Simulation summary

| formula | system | functional | remark | result |
|---|---|---|---|---|
| amorphous Ga-Zn-O with Ga:Zn = 1:1 | Ga atom (bonded to 4 O; 3.44 Å from the defect) at an O vacancy (charge 0; the missing O was bonded to 1 Ga and 2 Zn; nearest metals Zn at 1.4 Å, Ga at 1.7 Å, Zn at 1.9 Å, Ga at 3.1 Å and Ga at 3.4 Å) | DFT-r2SCAN | such values missed their lab check; a learned potential made the glass | C_Q (e²qQ/h) of ⁷¹Ga 9.1 MHz; quadrupolar asymmetry parameter η_Q 0.24 |
| In-Ga-Zn oxide (amorphous, 3:1:1 metal atomic ratio) | Ga atom (neighbours O at 1.88, 1.96, 1.96 and 2.01 Å; H at 1.66 Å; nearest metal In at 2.95 Å; 1.66 Å from the defect) at an O vacancy with one H 2.8 Å away (charge -1; as H on metal; the missing O was bonded to 3 In and 1 Ga; the metals nearest to the vacant site are Ga at 1.4 Å, In at 2.0 Å, In at 2.5 Å, In at 3.6 Å and Ga at 3.9 Å) | LAK on r2SCAN geometries | such values missed their lab check; a learned potential made the glass; metals trap two of the electrons, and in HSE06 such forms are almost never as stable as charge +1 | C_Q (e²qQ/h) of ⁷¹Ga 14.3 MHz; quadrupolar asymmetry parameter η_Q 0.29 |
| In-Ga-Zn oxide (amorphous, 1:4:1 metal atomic ratio) | Ga atom (bonded to 5 O; 3.78 Å from the defect) at interstitial H (charge -1; as H on metal; nearest metals Ga at 1.7 Å, Zn at 1.9 Å, Zn at 2.6 Å, Ga at 3.1 Å and Ga at 3.3 Å) | HSE06 on r2SCAN geometries | such values missed their lab check; a learned potential made the glass; usually not the lowest form at this charge | C_Q (e²qQ/h) of ⁷¹Ga 16.3 MHz |
| In-Ga-Zn oxide (amorphous, 1:2:1 metal atomic ratio) | Ga atom (bonded to 4 O; to 5 O without the defect; 3.63 Å from the defect) at an O vacancy with one H 3.3 Å away (charge -1; as H on metal; the missing O was bonded to 2 Ga and 1 Zn; the metals nearest to the vacant site are In at 1.5 Å, Ga at 1.8 Å, Zn at 2.1 Å, In at 3.2 Å and Ga at 3.3 Å) | LAK on r2SCAN geometries | such values missed their lab check; a learned potential made the glass; metals trap two of the electrons, and in HSE06 such forms are almost never as stable as charge +1 | C_Q (e²qQ/h) of ⁷¹Ga 15.9 MHz |
| In-Ga-Zn oxide (amorphous, 1:1:2 metal atomic ratio) | Ga atom (bonded to 4 O; 3.47 Å from the defect) at an O vacancy (charge 0; the missing O was bonded to 2 In and 1 Ga; nearest metals Ga at 1.5 Å, In at 1.7 Å, In at 2.2 Å, Ga at 3.3 Å and Ga at 3.5 Å) | DFT-r2SCAN | such values missed their lab check; a learned potential made the glass | C_Q (e²qQ/h) of ⁷¹Ga -10.3 MHz; quadrupolar asymmetry parameter η_Q 0.24 |
| amorphous In-Ga-O with In:Ga = 1:5 | Ga atom (neighbours O at 1.83, 1.86 and 1.87 Å; H at 1.58 Å; nearest metal Ga at 2.93 Å; 1.58 Å from the defect) at an O vacancy holding two H (charge 0; as two H on metals; the missing O was bonded to 3 Ga; nearest metals Ga at 1.9 Å, Ga at 2.0 Å, Ga at 2.1 Å, Ga at 3.7 Å and Ga at 3.9 Å) | DFT-r2SCAN | such values missed their lab check; a learned potential made the glass | C_Q (e²qQ/h) of ⁷¹Ga -19.4 MHz; quadrupolar asymmetry parameter η_Q 0.16 |
| amorphous In-Ga-O with In:Ga = 1:1 | Ga atom (bonded to 4 O; 3.83 Å from the defect) at interstitial H (charge +1; as a hydroxyl; nearest metals In at 2.4 Å, Ga at 2.4 Å, Ga at 2.5 Å, In at 2.6 Å and In at 3.8 Å) | HSE06 on r2SCAN geometries | such values missed their lab check; a learned potential made the glass | C_Q (e²qQ/h) of ⁷¹Ga 17.3 MHz |
| amorphous In-Ga-O with In:Ga = 1:2 | Ga atom (bonded to 6 O; to 5 O without the defect; 2.49 Å from the defect) at interstitial H (charge -1; as a hydroxyl; nearest metals Ga at 2.5 Å, Ga at 2.5 Å, Ga at 2.5 Å, Ga at 2.6 Å and In at 2.8 Å) | LAK on r2SCAN geometries | such values missed their lab check; a learned potential made the glass; metals trap two of the electrons, and in HSE06 such forms are almost never as stable as charge +1; includes a lasting rearrangement of the glass | C_Q (e²qQ/h) of ⁷¹Ga -19.5 MHz |
| amorphous Ga2O3 | Ga atom (neighbours O at 1.83, 1.83 and 1.85 Å; H at 1.60 Å; nearest metal Ga at 2.69 Å; 1.6 Å from the defect) at interstitial H (charge -1; as H on metal; nearest metals Ga at 1.6 Å, Ga at 2.0 Å, Ga at 3.1 Å, Ga at 3.6 Å and Ga at 3.6 Å) | HSE06 on r2SCAN geometries | such values missed their lab check; a learned potential made the glass; usually not the lowest form at this charge | C_Q (e²qQ/h) of ⁷¹Ga 6.9 MHz; quadrupolar asymmetry parameter η_Q 0.85 |
| amorphous Ga-Zn oxide (Ga:Zn = 5:1) | Ga atom (with a share of the trapped electrons; neighbours O at 1.89, 1.93 and 1.96 Å; H at 2.13 Å; nearest metal Ga at 2.51 Å; 1.59 Å from the defect) at an O vacancy holding one H (charge -1; as H on metal; the missing O was bonded to 3 Ga; nearest metals Ga at 1.6 Å, Ga at 2.1 Å, Ga at 2.2 Å, Zn at 3.2 Å and Ga at 3.6 Å) | HSE06 on r2SCAN geometries | such values missed their lab check; a learned potential made the glass; metals trap two of the electrons | C_Q (e²qQ/h) of ⁷¹Ga -21.7 MHz; quadrupolar asymmetry parameter η_Q 0.68 |
| In-Ga-Zn oxide (amorphous, 2:3:1 metal atomic ratio) | Ga atom (bonded to 5 O; 3.67 Å from the defect) at interstitial H (charge -1; as H on metal; nearest metals In at 1.7 Å, In at 3.0 Å, Ga at 3.1 Å, Ga at 3.3 Å and Ga at 3.6 Å) | DFT-r2SCAN | such values missed their lab check; a learned potential made the glass; usually not the lowest form at this charge; the sign means little, as η is near 1 | C_Q (e²qQ/h) of ⁷¹Ga 10.5 MHz; quadrupolar asymmetry parameter η_Q 0.95 |
| amorphous Ga-Zn-O with Ga:Zn = 2:1 | Ga atom (bonded to 4 O; 3.74 Å from the defect) at an O vacancy (charge 0; the missing O was bonded to 2 Ga and 1 Zn; nearest metals Ga at 1.5 Å, Ga at 1.6 Å, Zn at 3.3 Å, Ga at 3.3 Å and Ga at 3.5 Å) | DFT-r2SCAN | such values missed their lab check; a learned potential made the glass | C_Q (e²qQ/h) of ⁷¹Ga -12.3 MHz; quadrupolar asymmetry parameter η_Q 0.19 |